Simulation summary

Formula; Symmetry; Method; Result
Y2Pd5Zn2In; P4/mbm, No. 127; DFT (r2SCAN); "5s-projected electron count per In site in the occupied bands 1.2; EF-referenced center of mass of the occupied In 5s partial DOS -6.04 eV; 5p-projected electron count per In site in the occupied bands 2.4; EF-referenced center of mass of the occupied In 5p partial DOS -2.80 eV"
Mg2Al2S5; P-3m1; r2SCAN+rVV10; "3p-projected electron count per Al site in the occupied bands 1.6; 3p-projected electron count per S site in the occupied bands 5.0; centroid of the occupied S 3p PDOS (E_VBM = 0) -2.69 eV"
Sc12Ni6Ga; Im-3, No. 204; DFT (r2SCAN); "3d-projected electron count per Sc site in the occupied bands 1.9; EF-referenced center of mass of the occupied Sc 3d partial DOS -1.50 eV; 3d-projected electron count per Ni site in the occupied bands 8.9; EF-referenced center of mass of the occupied Ni 3d partial DOS -2.26 eV; 4s-projected electron count per Ga site in the occupied bands 1.3; EF-referenced center of mass of the occupied Ga 4s partial DOS -6.21 eV"
Au6Bi5; Cmmm, No. 65; DFT (r2SCAN); "5d-projected electron count per Au site in the occupied bands 9.7; EF-referenced center of mass of the occupied Au 5d partial DOS -4.62 eV; 6s-projected electron count per Bi site in the occupied bands 2.0; EF-referenced center of mass of the occupied Bi 6s partial DOS -11.02 eV; 6p-projected electron count per Bi site in the occupied bands 3.2; EF-referenced center of mass of the occupied Bi 6p partial DOS -3.31 eV"
K2MoBr5Cl; C2; r2SCAN+U+rVV10; "3p-projected electron count per K site in the occupied bands 6.0; centroid of the occupied K 3p PDOS (E_VBM = 0) -12.30 eV; 4d-projected electron count per Mo site in the occupied bands 4.5; centroid of the occupied Mo 4d PDOS (E_VBM = 0) -3.03 eV; 4p-projected electron count per Br site in the occupied bands 5.4; centroid of the occupied Br 4p PDOS (E_VBM = 0) -1.55 eV"
TiNiPtAl; F-43m, No. 216; DFT (r2SCAN); "3p-projected electron count per Al site in the occupied bands 2.6; EF-referenced center of mass of the occupied Al 3p partial DOS -4.07 eV"
AuTaTe5; Cmcm, No. 63; r2SCAN+rVV10; "5p-projected electron count per Te site in the occupied bands 4.2; EF-referenced center of mass of the occupied Te 5p partial DOS -3.34 eV"
ordered LaSn2.5Ge0.5; I4mm, No. 107; DFT (r2SCAN); "5d-projected electron count per La site in the occupied bands 2.3; EF-referenced center of mass of the occupied La 5d partial DOS -2.93 eV; 4f-projected electron count per La site in the occupied bands 0.2; EF-referenced center of mass of the occupied La 4f partial DOS -1.24 eV; 5s-projected electron count per Sn site in the occupied bands 1.5; EF-referenced center of mass of the occupied Sn 5s partial DOS -7.02 eV"
thallium antimonide; C2/m, No. 12; r2SCAN+rVV10; "5p-projected electron count per Sb site in the occupied bands 3.2; EF-referenced center of mass of the occupied Sb 5p partial DOS -2.89 eV"
Zr2Co5GaB2; P4/mbm; DFT (r2SCAN); "4d-projected electron count per Zr site in the occupied bands 3.1; EF-referenced center of mass of the occupied Zr 4d partial DOS -3.13 eV; 3d-projected electron count per Co site in the occupied bands 7.9; EF-referenced center of mass of the occupied Co 3d partial DOS -2.22 eV; 4s-projected electron count per Ga site in the occupied bands 1.2; EF-referenced center of mass of the occupied Ga 4s partial DOS -7.37 eV"
Hf3Ru4Ga; R-3m; DFT (r2SCAN); "5d-projected electron count per Hf site in the occupied bands 2.8; EF-referenced center of mass of the occupied Hf 5d partial DOS -2.64 eV; 4d-projected electron count per Ru site in the occupied bands 7.4; EF-referenced center of mass of the occupied Ru 4d partial DOS -2.24 eV; 4s-projected electron count per Ga site in the occupied bands 1.1; EF-referenced center of mass of the occupied Ga 4s partial DOS -7.04 eV"
NpCu2Ge2; I4/mmm, No. 139; DFT (r2SCAN); "4s-projected electron count per Ge site in the occupied bands 1.3; EF-referenced center of mass of the occupied Ge 4s partial DOS -9.24 eV; 4p-projected electron count per Ge site in the occupied bands 3.1; EF-referenced center of mass of the occupied Ge 4p partial DOS -3.44 eV"